Simulation summary

With RPBE ΔSCF on r²SCAN+rVV10 geometries, we obtain for a Cl atom (bonded to Si, and to Ru of the surface; one of 3 alike) of intact adsorbed SiHCl3 on clean (0001) surface of ruthenium (adsorbed at an areal density of 0.99/nm²) (remark: not checked against measurements; at best metastable, as a reacted form is lower) a core-level Cl 2p3/2 binding-energy shift (relative to Cl bonded to Si in gaseous SiHCl3, after adding the adsorbate-free surface's work function) of -1.00 eV. Calculations on a Cl atom (in Cl3H2HfO3Zr; bonded to Hf; accepting an H bond from O; one of 3 alike) of the adsorbed product of the step Zr-O-H* + HfCl4 → Zr-O-HfCl3* + HCl (earlier: ZrCl4 binds at O-H and loses Cl as HCl, then H2O replaces the grafted group's Cl with OH, releasing HCl (three times)) on OH-terminated α-cristobalite SiO2(101) bearing 4.9 single Si–OH groups per square nanometer (adsorbed at an areal density of 0.61/nm²) with HSE06 ΔSCF on r²SCAN+rVV10 geometries (remark: not checked against measurements; the product may have lower forms) yield a core-level Cl 2p3/2 binding-energy shift (relative to Cl bonded to Hf in gaseous HfCl4) of -1.41 eV.